Task: estimate the optB86b-vdW result for a parallel bilayer of WS2 sliding from AbA BcB to AbA CaC stacking (sites lettered from the bottom, anions in capitals) (remark: not checked against measurements).
Answer: in-plane lattice constant held at the single-layer value 3.168 Å, change in the electrostatic potential discontinuity, top-side minus bottom-side vacuum 114.4 mV, out-of-plane 2D switchable polarisation (magnitude of ΔPz/2) 0.506 pC/m, monolayer 2D elastic constant C11 151.2 N/m and monolayer 2D elastic constant C12 31.5 N/m

Task: estimate the HSE06 ΔSCF on r2SCAN geometries result for the Ge-vacancy pair (GeZr–VO) in monoclinic ZrO2 (P2_1/c, #14) (charge +2, on the O site with 3 Zr at 2.05 to 2.16 Å, atom: Zr with 6 O at 2.03 to 2.24 Å, 2.2 Å from the defect) (remark: such values missed their lab check, which had only other elements).
Answer: Zr 3d core-level binding energy shift from the defect-free crystal 0.64 eV

Q: What does PBE0-D3(BJ) on r2SCAN+rVV10 geometries give for the reaction Ti-O + H2O → Ti-OH + H-O of one molecule with one Ti-O bond in glassy TiO2 (for one representative 1.92 Å Ti–O bond, attacked Ti coordinated by 6 O, leaving O by 3 Ti, at 97° and 155° to the breaking bond) (remark: a learned potential made the glass)?
A: The calculated zone-centre energy gap of the cell prior to the molecule's arrival is 4.96 eV and the calculated reactant-state energy gap of the cell at the Gamma point (molecule alongside) is 4.87 eV.

Task: estimate the PBE0-D3(BJ)//ωB97X-D3(BJ) result for the H-loss channel forming CF3CO⁻ in DEA to gaseous CF3CHO (parent molecule: trifluoroacetaldehyde) (remark: not checked against measurements).
Answer: 0 K thermochemical threshold energy 2.41 eV

Q: What does transition-state theory on RPBE with r2SCAN+rVV10's prefactor give for an isolated Rh adatom at the A-type step (square microfacet) of Ir(111) (remark: the same calculation in r2SCAN+rVV10 missed its lab check on barriers)?
A: The per-path rate constant for adatom hopping on the terrace at 25 °C is 8.4e+08 s⁻¹, the per-path rate constant for adatom hopping on the terrace at 100 °C is 4.3e+09 s⁻¹, the per-path rate constant for adatom hopping on the terrace at 250 °C is 2.7e+10 s⁻¹ and the per-path rate constant for adatom hopping on the terrace at 400 °C is 7.6e+10 s⁻¹.

Q: What does r2SCAN+rVV10 give for In-substituted wurtzite Al0.67Sc0.33N (16.7% cation-site substitution) (fully relaxed Al24Sc16In8N48 supercell, one special quasi-random structure) (remark: this method missed its lab check)?
A: The ordinary component of the high-frequency dielectric tensor, E ⊥ c is 5.31 and the ion-clamped dielectric constant parallel to c is 5.58.

Q: What does r2SCAN+rVV10 give for a freestanding (100)-oriented Hf0.5Zr0.5O2 thin film 6 cation layers thick, cut from the ferroelectric orthorhombic Pca2_1 phase (polar c axis, alternating Hf and Zr planes, 1 O adsorbed as peroxide on each surface per 26 Å² cell) (remark: not checked against measurements)?
A: The layer-resolved ECoN, cation layer 1 from the positive (P+) polar surface is 6.0, the layer-resolved ECoN, cation layer 2 from the positive (P+) polar surface is 6.3, the layer-resolved ECoN, cation layer 3 from the positive (P+) polar surface is 6.5, the layer-resolved ECoN, cation layer 4 from the positive (P+) polar surface is 6.6, the layer-resolved ECoN, cation layer 5 from the positive (P+) polar surface is 6.3 and the layer-resolved ECoN, cation layer 6 from the positive (P+) polar surface is 5.8.

Task: estimate the DFT-r2SCAN result for an In atom (neighbours O at 2.07, 2.12, 2.15 and 2.28 Å; H at 1.89 Å; nearest metal Ga at 3.14 Å; 1.89 Å from the defect) at interstitial H (charge -1; as H on metal; nearest metals In at 1.9 Å, In at 2.0 Å, Ga at 3.2 Å, Ga at 3.3 Å and Ga at 3.4 Å) in non-crystalline InGaZnO4 (remark: not checked against measurements; a learned potential made the glass; usually not the lowest form at this charge; includes a lasting rearrangement of the glass; without the cell's charged background, about 0.2 eV higher per unit of positive charge; with the core hole its sign may differ).
Answer: In 1s XPS binding energy shift (initial-state approximation) referenced to the mean of all In sites in the defect-free film 0.40 eV and initial-state In 1s core-level shift (CLS) from the same atom's binding energy in the pristine structure 0.15 eV